{"formula": "CaF2(111)", "case": "reaction Ca(CO)* + 2 F* → Ca vacancy + CaF2(CO)(g) at a top Ca atom (originally bonded to 7 F), 1.52 nm² cell", "xc": "HSE06-D3(BJ)//r2SCAN+rVV10", "remark": "not checked against measurements", "desorption energy of the etch product [eV]": 6.36}
{"formula": "clean Ir(111) surface", "case": "band of the skeletal bend at C bonded to three C and Ru (the higher in wavenumber of 2 such; 2 modes per cell) at the reacting site after the step Ru(EtCp)2 → C14H17Ru* + H* (Ru(EtCp)2 dissociates at a C-H bond of an ethyl's CH3), cell covering 1.0 square nanometres", "xc": "PBEsol", "remark": "not checked against measurements; the product may have lower forms", "infrared intensity (per cell, field normal to the surface) [km/mol]": 0.3}
{"formula": "amorphous In-Ga-Zn oxide (In:Ga:Zn = 3:1:1)", "case": "Zn atom (bonded to 3 O and 1 H; to 4 O without the defect; 1.81 Å from the defect) at an O vacancy holding one H (charge -1; as H on metal; the missing O was bonded to 2 In and 2 Zn; nearest metals Zn at 1.8 Å, Zn at 1.9 Å, In at 2.1 Å, In at 2.6 Å and Zn at 3.7 Å)", "xc": "r2SCAN", "remark": "such values missed their lab check; a learned potential made the glass; it may ionize in a larger cell; metals trap two of the electrons, and in HSE06 such forms are almost never as stable as charge +1", "quadrupole coupling C_Q of ⁶⁷Zn [MHz]": 28.3, "field-gradient asymmetry η": 0.34}
{"formula": "gas-phase abstraction Co(Me-amd)2 + OH → Co(CH3NC(CH2)NCH3)(Me-amd) + H2O", "case": "Me-amd: N,N'-dimethylacetamidinate", "xc": "PW6B95-D3(BJ)//ωB97X-D3(BJ)", "remark": "the same calculation in ωB97M-V missed its lab check on activation energies", "activation enthalpy at 298 K (from separated reactants, quintet path) [kJ/mol]": -42.5}
{"formula": "reactant complex of the gas-phase ligand exchange Mo(CH2CHCH2)Cp(CO)2 + AlI3 → MoCpI(CO)2 + Al(CH2CHCH2)I2", "case": "calculated as a singlet", "xc": "ωB97X-D3(BJ)", "Al-C distance (bond that the reaction forms) [Å]": 4.04, "Al-C Mayer bond order (bond that the reaction forms)": 0.00}
{"formula": "InAlP2 (P-4m2) with Zn on 6.25% of the Al sites (6.8×10²⁰ cm⁻³)", "case": "ordered alloy, periodic array of neutral dopants, at the undoped r2SCAN lattice, no spin-orbit coupling", "xc": "r2SCAN", "remark": "the same calculation in HSE06 missed its lab check", "optical effective mass of the holes [m_e]": 0.682, "unscreened plasma energy [eV]": 1.17}
{"formula": "RuAl (CsCl prototype), Σ5 (210)[001] symmetric tilt GB, Cu on Al site", "case": "solute swapped for an Al atom 2.7 Å from the plane of the boundary, one per 1.19 nm² of boundary area", "xc": "r2SCAN", "remark": "not checked against measurements", "segregation energy from a substitutional site in bulk RuAl (negative if bound) [eV]": -0.25}
{"formula": "h-BN", "sg": "P63/mmc", "case": "C on B's site next to C on B's site, at the measured lattice, charge +1, spin 1/2, about C2v symmetry, nucleus: N with 1 C at 1.39 Å and 2 B at 1.47 to 1.48 Å, 1.39 Å from the atom with the most spin, mean of 2 alike", "xc": "HSE06", "isotropic ¹⁴N hyperfine coupling a [MHz]": -3.41, "axial ¹⁴N hyperfine coupling b (A∥ = a + 2b) [MHz]": 1.81, "quadrupole coupling eQVzz/h of ¹⁴N [MHz]": 2.67, "field-gradient asymmetry η": 0.20, "net spin on the atom (in its Voronoi cell) [electrons]": 0.031, "net s spin on the atom (in its PAW sphere) [electrons]": -0.001}